Compound  Symmetry  Case  Functional  Remark  Result
trigonal K2Mg2Si2O7  P-31m  -  LAK  -  E_form -2.87 eV atom⁻¹
tetragonal TiTa2Nb3  P4/mmm  [110] axis strained uniaxially by +3%  r²SCAN  -  density of states N(E) averaged over approximately EF ± 0.2 eV 1.603 states/eV per atom; E_strain 4.076 meV/atom; stress along the uniaxial loading direction (positive for tension) 2.774 GPa
Ba2SrNa  P4mm  on the lattice of Ba2SrCa  r²SCAN  -  basal-plane ρe-ph at 300 K 56.15 μΩ-cm; phonon-limited resistivity along the c axis at 300 K 87.74 μΩ-cm; electron-phonon coupling parameter 0.420; conduction-electron mean free path at 300 K 5.538 nm
triclinic MgBeSn2P2As2  P1  +3% (001) biaxial strain, out-of-plane dimension fixed  HSE06  without LO-TO splitting  maximum zone-center phonon frequency (no LO-TO splitting) 474 cm-1